Computed values

At the PBE level, Co2Pd2GeSi3 (No. 6) (remark: doubtful: it includes the strain energy of another functional's geometry) shows a formation energy of -0.47 eV per atom.

According to LDA, PdNi3Ge2Si2 (Pm) (remark: doubtful: it includes the strain energy of another functional's geometry) has a formation energy of -0.49 eV per atom.

In the lab, GeSe (Pnma) shows a formation enthalpy of -50.3 kJ/mol (298.15 K). At the PBEsol level, rock salt germanium selenide (No. 225) shows a formation energy of -0.24 eV per atom.

According to PET-MAD-S 1.6 (machine-learned potential), SnSi3Ge4 (No. 156) has a formation energy of 0.07 eV per atom.

At the revTPSS level, WSO6 (No. 99) (remark: doubtful: it includes the strain energy of another functional's geometry) shows a formation energy of -1.15 eV per atom.

According to PET-OMat-S (machine-learned potential), the scandium indium aluminum nitride Sc2InAl2N5 (No. 71) has a formation energy of -1.08 eV per atom.

At the PBEsol level, Pb6PAs3 (No. 166) shows a formation energy of 0.19 eV per atom.

According to PBE, Mg2GeSiO6 (No. 146) has a formation energy of -2.42 eV per atom.